Q: What does DFT (PBE) give for NaSiB in P4/nmm?
A: The net magnetic moment is 0.00 μB per atom.